Computed values

Within r2SCAN, Tb(SeO₃)Cl [Pnma, #62] is found to have a strongest IR peak position of 652 cm-1, an intensity of the strongest IR band of 1027 km/mol, a total infrared intensity of 3560 km/mol and a highest polar LO phonon frequency of 908 cm-1.